Computed values

At the rev-vdW-DF2 level, the thallium palladium selenide Tl2PdSe2 in Pbam shows a density of 8.66 g/cm³ and an energy above competing phases of -2 meV/atom.

According to r²SCAN+rVV10, rhombohedral GeSe in R3m has a density of 5.49 g/cm³, an energy above competing phases of 53 meV/atom and a cohesive energy of 3.57 eV/atom. In the lab, GeSe (Pnma) shows a density of 5.6 g/cm³ and a cohesive energy of 642 kJ/mol (heats of formation).

According to r²SCAN, Mn5CuAu3 in C2 has a density of 11.20 g/cm³, an energy above competing phases of 42 meV/atom, a cohesive energy of 3.63 eV/atom and a states at Fermi level of 0.28 per eV per atom.

According to r²SCAN, TiMn4BeGa2 in R3m has a density of 6.29 g/cm³, a cohesive energy of 3.53 eV/atom and a states at Fermi level of 0.76 per eV per atom.

At the r²SCAN level, the La-Ag-Au compound LaAgAu in I4mm shows a density of 10.23 g/cm³, an energy above competing phases of 88 meV/atom, a cohesive energy of 3.96 eV/atom and a states at Fermi level of 0.50 per eV per atom.

According to r²SCAN, trisodium niobate in Pmn2_1 has a density of 2.99 g/cm³, an energy above competing phases of 45 meV/atom and a cohesive energy of 5.02 eV/atom. Experimentally, Na3NbO4 (cubic) has a density of 3.83 g/cm³.

At the r²SCAN level, Li5AlO4 in I-42m shows a density of 2.39 g/cm³ and a cohesive energy of 4.56 eV/atom. Measurements on Li5AlO4 (phase not stated) find a density of 2.22 g/cm³.

At the r²SCAN level, the cesium aluminum fluoride Cs3Al2F9 in R3m shows a density of 4.06 g/cm³, an energy above competing phases of 0 meV/atom and a cohesive energy of 4.80 eV/atom.

At the r²SCAN level, strontium gadolinium tantalate in I4/m shows a density of 7.03 g/cm³, an energy above competing phases of 21 meV/atom and a cohesive energy of 6.66 eV/atom.

According to r²SCAN, the silver iridium oxide Ag4IrO4 in I422 has a density of 8.80 g/cm³, an energy above competing phases of 145 meV/atom, a cohesive energy of 3.60 eV/atom and a states at Fermi level of 0.17 per eV per atom.

According to r²SCAN, TmPt4Hg in F-43m has a density of 17.80 g/cm³, an energy above competing phases of -1 meV/atom and a states at Fermi level of 0.32 per eV per atom.

According to r²SCAN+rVV10, the K-Pt-Ga compound KPtGa2 in R-3m has a density of 6.48 g/cm³, an energy above competing phases of 2 meV/atom, a cohesive energy of 3.74 eV/atom and a states at Fermi level of 0.25 per eV per atom.

At the r²SCAN level, La2MgSnO6 in P21/c shows a density of 6.61 g/cm³, an energy above competing phases of -13 meV/atom and a cohesive energy of 6.06 eV/atom.

According to PBE, the sodium aluminum arsenide Na3AlAs2 in Ibam has a density of 2.74 g/cm³, an energy above competing phases of -34 meV/atom and a cohesive energy of 2.62 eV/atom. As measured, Na3AlAs2 (Ibam) has a density of 2.8 g/cm³ (orthorhombic, calculated from lattice parameters, X-ray).

According to r²SCAN, Hf2Ti3S2 in C2/m has a density of 8.10 g/cm³, an energy above competing phases of 128 meV/atom, a cohesive energy of 5.58 eV/atom and a states at Fermi level of 0.68 per eV per atom.

According to r²SCAN, the La-Co compound La9Co in P-3m1 has a density of 5.95 g/cm³, a cohesive energy of 4.03 eV/atom and a states at Fermi level of 0.92 per eV per atom.